HSE06 hybrid DFT gives Mn$_{3}$VBr$_{8}$ (R$\bar{3}$m, #166) a largest absolute integrated magnetization in any Mn atomic sphere of 4.55 Bohr magnetons and a largest absolute integrated magnetization in any V atomic sphere of 2.59 Bohr magnetons.
HSE06 hybrid DFT predicts that Y2NS (R3m) has a largest absolute integrated magnetization in any Y atomic sphere of 0.16 Bohr magnetons.
HSE06 hybrid DFT gives CaNi$_{2}$O$_{4}$ (C2/m, #12) a largest absolute integrated magnetization in any Ni atomic sphere of 0.92 Bohr magnetons and a largest absolute integrated magnetization in any O atomic sphere of 0.12 Bohr magnetons.
HSE06 hybrid DFT predicts that RbCuMnCl5 (C2/c) has a largest absolute integrated magnetization in any Mn atomic sphere of 4.41 Bohr magnetons and a largest absolute integrated magnetization in any Cu atomic sphere of 0.66 Bohr magnetons.
HSE06 hybrid DFT predicts that TiSnSe$_{2}$ (P6$_{3}$/mmc, #194) has a largest absolute integrated magnetization in any Ti atomic sphere of 0.56 Bohr magnetons.
HSE06 hybrid DFT predicts that CsK2CrF6 (P21/c) has a largest absolute integrated magnetization in any Cr atomic sphere of 2.44 Bohr magnetons.
HSE06 hybrid DFT gives C18H26CuN4O4 (P-1) a largest absolute integrated magnetization in any Cu atomic sphere of 0.72 Bohr magnetons.
HSE06 hybrid DFT predicts that Cu2HgF4 (C2/c) has a largest absolute integrated magnetization in any Cu atomic sphere of 0.74 Bohr magnetons.